Calculated properties

## 10H-ZnS [P63mc], -2.4% biaxial strain in the (0001) plane
SevenNet-l3i5 (machine-learned potential) results
energy relative to the unstrained cell: 10.56 meV/atom
mean in-plane stress, positive in tension: -3.588 GPa

## MoNb2O8 [P1], (001) plane strained biaxially by +2.4%, remaining dimensions unchanged
r2SCAN meta-GGA results
energy relative to the unstrained cell: 12.66 meV/atom
mean in-plane stress, positive in tension: 5.476 GPa

## α-O2Pt [P63mc], (0001)-plane biaxial strain: +2%
rev-vdW-DF2 results
energy relative to the unstrained cell: 11.74 meV/atom
mean in-plane stress, positive in tension: 7.959 GPa

## AsF5ORb2 [I4mm], (110)-plane biaxial strain: +1%
DFT (PBEsol) results
energy relative to the unstrained cell: 0.298 meV/atom
mean in-plane stress, positive in tension: 0.271 GPa

## Ag3Au [I4/mmm], (001) plane strained biaxially by -3%, remaining dimensions unchanged
MACE-MPA-0 (machine-learned potential) results
energy relative to the unstrained cell: 22.09 meV/atom
mean in-plane stress, positive in tension: -7.243 GPa

## AlCNSi [P3m1], (11-20) plane strained biaxially by +3%, remaining dimensions unchanged
DFT-LDA results
energy relative to the unstrained cell: 28.87 meV/atom
mean in-plane stress, positive in tension: 14.52 GPa

## Pd2Ti [I4/mmm], +2% uniaxial deformation along [100]
vdW-DF2 results
remark: doubtful
energy relative to the unstrained cell: -1.788 meV/atom

## AuH2Li [R-3m], -2% uniaxial deformation along [11-20]
PBEsol+D3 results
energy relative to the unstrained cell: 0.782 meV/atom
uniaxial stress, positive in tension: -1.304 GPa

## ordered Ga0.2Al0.8P [I-4], (001)-plane biaxial strain: -0.8%
GFN1-xTB (tight binding) results
energy relative to the unstrained cell: 0.907 meV/atom
mean in-plane stress, positive in tension: -0.859 GPa

## ZrS3 [P21/m], -2.4% biaxial strain in the (001) plane
PET-OMat-S+D3(BJ) (machine-learned potential) results
energy relative to the unstrained cell: 10.51 meV/atom
mean in-plane stress, positive in tension: -3.581 GPa

## BaCuSe3Y [Cmcm], (001) plane strained biaxially by -3%, remaining dimensions unchanged
DFT (PBEsol) results
energy relative to the unstrained cell: 19.39 meV/atom
mean in-plane stress, positive in tension: -4.500 GPa

## Si5Sn [P3m1], (0001)-plane biaxial strain: -1.5%
optB88-vdW results
energy relative to the unstrained cell: 5.843 meV/atom
mean in-plane stress, positive in tension: -2.752 GPa

## Mg4Se2SnTe3 [R3m], (0001)-plane biaxial strain: -2%
PET-OMat-S (machine-learned potential) results
energy relative to the unstrained cell: 6.050 meV/atom
mean in-plane stress, positive in tension: -1.948 GPa

## hexagonal diamond Si [P63/mmc], -0.5% uniaxial deformation along [0001]
PET-MAD-S 1.6 (machine-learned potential) results
energy relative to the unstrained cell: 0.263 meV/atom
uniaxial stress, positive in tension: -0.878 GPa

## AlN [F-43m], -1.5% uniaxial deformation along [111]
DFT (PBEsol) results
energy relative to the unstrained cell: 3.115 meV/atom
uniaxial stress, positive in tension: -6.258 GPa

## CdMgSTe [Pmm2], (100)-plane biaxial strain: -0.75%
r2SCAN meta-GGA results
energy relative to the unstrained cell: 0.777 meV/atom
mean in-plane stress, positive in tension: -0.576 GPa